Ni$_{2}$B (dinickel boride) (I4/mcm) by DFT-r2SCAN => shear modulus of elasticity 114 GPa, E 300 GPa